Computed values

Calculations on an In atom (bonded to 5 O at 2.06 to 2.33 Å) in a-InGaZnO4 (low density, 4.75 g/cc) (defect-free quenched configuration #5) with r²SCAN (remark: such values missed their lab check, which had only other elements; a learned potential made the glass; the sign means little, as η is near 1) yield a quadrupole coupling constant C_Q of ¹¹⁵In of -157 MHz and a ηQ of 0.98. With HSE06 on r2SCAN geometries, we obtain for an In atom (bonded to 6 O; to 5 O without the defect; 3.20 Å from the defect) at interstitial H (charge -1; as H on metal; nearest metals Zn at 1.6 Å, In at 1.9 Å, Zn at 2.4 Å, Zn at 2.7 Å and In at 2.8 Å) in a-InZnO (In:Zn = 1:1) (remark: such values missed their lab check, which had only other elements; a learned potential made the glass; usually not the lowest form at this charge) a quadrupole coupling constant C_Q of ¹¹⁵In of -194 MHz. With r²SCAN, we obtain for an In atom (bonded to 6 O; 3.74 Å from the defect) at an O vacancy holding two H (charge +2; as one H on metal and a hydroxyl; the missing O was bonded to 2 In, 1 Ga and 1 Zn; nearest metals In at 2.0 Å, In at 2.2 Å, Ga at 2.2 Å, Zn at 2.9 Å and Ga at 3.4 Å) in amorphous In-Ga-Zn-O (In:Ga:Zn = 3:1:2) (remark: such values missed their lab check, which had only other elements; a learned potential made the glass) a quadrupole coupling constant C_Q of ¹¹⁵In of 251 MHz and a ηQ of 0.35. With r²SCAN, we obtain for an In atom (neighbours O at 2.08, 2.13, 2.19 and 2.22 Å; H at 1.80 Å; nearest metal Zn at 3.04 Å; 1.8 Å from the defect) at an O vacancy holding one H (charge +1; as H on metal; the missing O was bonded to 2 In, 1 Ga and 1 Zn; nearest metals In at 2.1 Å, Ga at 2.1 Å, In at 2.2 Å, Zn at 2.4 Å and Zn at 3.4 Å) in amorphous In-Ga-Zn-O (In:Ga:Zn = 4:1:1) (remark: such values missed their lab check, which had only other elements; a learned potential made the glass) a quadrupole coupling constant C_Q of ¹¹⁵In of 364 MHz and a ηQ of 0.62. With HSE06 on r2SCAN geometries, we obtain for an In atom (bonded to 5 O; 3.36 Å from the defect) at an O vacancy (charge 0; the missing O was bonded to 3 In; nearest metals In at 1.5 Å, In at 2.1 Å, In at 2.5 Å, Zn at 2.8 Å and Zn at 3.3 Å) in amorphous In-Ga-Zn-O (In:Ga:Zn = 4:2:3) (remark: such values missed their lab check, which had only other elements; a learned potential made the glass) a quadrupole coupling constant C_Q of ¹¹⁵In of -82 MHz. Calculations on an In atom (bonded to 5 O; to 6 O without the defect; 3.75 Å from the defect) at an O vacancy holding two H (charge 0; as two H on metals; the missing O was bonded to 3 In and 1 Ga; nearest metals Ga at 1.8 Å, In at 2.3 Å, In at 2.7 Å, In at 2.7 Å and In at 3.4 Å) in amorphous In-Ga-Zn-O (In:Ga:Zn = 3:1:1) with LAK on r2SCAN geometries (remark: such values missed their lab check, which had only other elements; a learned potential made the glass) yield a quadrupole coupling constant C_Q of ¹¹⁵In of 209 MHz. With LAK on r2SCAN geometries, we obtain for an In atom (bonded to 4 O; to 5 O without the defect; 3.42 Å from the defect) at interstitial H (charge +1; as a hydroxyl; nearest metals Ga at 2.3 Å, Ga at 2.5 Å, In at 2.7 Å, In at 3.1 Å and In at 3.3 Å) in a-InGaO (In:Ga = 2:1) (remark: such values missed their lab check, which had only other elements; a learned potential made the glass; includes a lasting rearrangement of the glass) a quadrupole coupling constant C_Q of ¹¹⁵In of 289 MHz. With r²SCAN, we obtain for an In atom (bonded to 5 O; 3.50 Å from the defect) at interstitial H (charge -1; as H on metal; nearest metals In at 1.8 Å, In at 2.0 Å, In at 2.8 Å, In at 3.2 Å and In at 3.3 Å) in amorphous In2O3 (a-In2O3) (remark: such values missed their lab check, which had only other elements; a learned potential made the glass; usually not the lowest form at this charge) a quadrupole coupling constant C_Q of ¹¹⁵In of 264 MHz and a ηQ of 0.79. With LAK on r2SCAN geometries, we obtain for an In atom (bonded to 6 O; 3.65 Å from the defect) at interstitial H (charge -1; as a hydroxyl; nearest metals Zn at 2.4 Å, In at 2.6 Å, Zn at 2.6 Å, In at 2.7 Å and Zn at 2.9 Å) in amorphous In-Ga-Zn-O (In:Ga:Zn = 5:1:3) (remark: such values missed their lab check, which had only other elements; a learned potential made the glass; it may ionize in a larger cell; metals trap two of the electrons, and in HSE06 such forms are almost never as stable as charge +1; includes a lasting rearrangement of the glass) a quadrupole coupling constant C_Q of ¹¹⁵In of -180 MHz.